amorphous-phase InGaZnO4, O atom (neighbours Zn at 2.02 Å (which has 3 O), Zn at 2.03 Å (4 O), In at 2.16 Å (6 O), In at 2.17 Å (6 O); 2.52 Å from the defect) at an O vacancy (charge 0; the missing O was bonded to 1 Ga and 2 Zn; nearest metals Ga at 1.5 Å, Zn at 1.5 Å, Zn at 2.2 Å, Ga at 3.2 Å and Ga at 3.6 Å) / LAK on r2SCAN geometries (remark: such values missed their lab check; a learned potential made the glass) / quadrupole coupling C_Q of ¹⁷O: -2.57 MHz / field-gradient asymmetry η: 0.79
α-quartz SiO2(0001) with 9.7 geminal silanols per nm², O atom (bonded to C and Al; accepting an H bond from O) of intact adsorbed AlMe2(OiPr), coverage 0.70 per nm² / HSE06 ΔSCF on r2SCAN+rVV10 geometries (remark: its lab check passed, but had no case like this) / core-level O 1s binding energy (from the vacuum level of the adsorbate-free surface, calibrated to one measured line): 536.51 eV / core-level O 1s binding-energy shift (relative to the substrate's own line): -1.47 eV